Calculated properties

When AgZn2InS4 in I-42m (element: S, hole: whole) is calculated with r2SCAN, with a whole hole, the S K-edge energy at the first inflection point (full core hole) is 2471.1 eV, the photon energy of the first S K-edge NEXAFS peak (FCH) is 2474.1 eV, the S K-edge XANES first-peak cross section (full core hole) is 0.149 Mb and the S K-edge XANES main peak position with a full core hole is 2474.1 eV.

We ran r2SCAN, with a whole hole on CuGaSeS in #24 (element: S, hole: whole) and found that its S K-edge energy at the first inflection point (full core hole) is 2471.6 eV, its photon energy of the first S K-edge NEXAFS peak (FCH) is 2472.2 eV, its S K-edge XANES first-peak cross section (full core hole) is 0.149 Mb and its S K-edge XANES main peak position with a full core hole is 2475.3 eV.

We ran r2SCAN, with a whole hole on BaPdS$_{2}$ in #63 (element: S, hole: whole) and found that its S K-edge energy at the first inflection point (full core hole) is 2469.2 eV, its photon energy of the first S K-edge NEXAFS peak (FCH) is 2469.9 eV, its S K-edge XANES first-peak cross section (full core hole) is 0.086 Mb and its S K-edge XANES main peak position with a full core hole is 2474.9 eV.